{"formula": "Ag8Ga", "sg": "I4/mmm", "case": "neutral Ga-on-Ag antisite (next to 10 Ag and 2 Ga), 27-atom cell, Ga-rich", "xc": "r2SCAN-L", "remark": "doubtful: it includes the strain energy of another functional's geometry", "formation energy E_f [eV]": 0.05}
{"formula": "PdCu3", "sg": "P6_3/mmc", "case": "neutral hydrogen interstitial defect (H_i), 24-atom cell, Pd-rich", "xc": "rev-vdW-DF2", "remark": "doubtful: it includes the strain energy of another functional's geometry", "formation energy E_f [eV]": 0.40}
{"formula": "YIrZn4", "sg": "F-43m", "case": "neutral Ir-on-Zn antisite, 24-atom cell, from the pure elements", "xc": "MACE-MPA-0 (machine-learned potential)", "formation energy E_f [eV]": 0.39}
{"formula": "Pb4Se3Te", "sg": "I4/mmm", "case": "neutral vacancy on the selenium sublattice (VSe) (site 2 of 2), 32-atom cell, from the pure elements", "xc": "mBEEF", "remark": "doubtful: it includes the strain energy of another functional's geometry", "formation energy E_f [eV]": 2.39}